Calculated properties

formula	symmetry	case	method	min. optical phonon freq. at Γ (imag. as negative) [cm^-1]
GeSi6C	P3m1	+1% biaxial strain in the (0001) plane	GFN1-xTB (tight binding)	17.93